Calculations on MgO₆Sc₂Sn (#146) with MS-B86bl (remark: doubtful: it includes the strain energy of another functional's geometry) yield a formation enthalpy of -2.7 eV atom⁻¹.